Calculated properties

crystal & space group & theory & electronic permittivity by r2SCAN \\
\hline
tetragonal Ag$_{2}$ZnSiTe$_{4}$ & I$\bar{4}$, no. 82 & r2SCAN & 9.25 \\